crystal & symmetry & system & experimental value & method & remark & result \\
\hline
hexagonal BaSe & P6$_3$mc, hexagonal & - & BaSe (cubic): band gap 3.6 eV (70 K, direct) & HSE06 & - & computed electronic band gap 3.11 eV \\
trigonal C$_6$H$_{16}$ClN & P31c, trigonal & 0.5 GPa & - & r²SCAN+D3(BJ) & without LO-TO splitting & highest phonon wavenumber at q = 0 (without LO–TO splitting) 3137 cm^-1 \\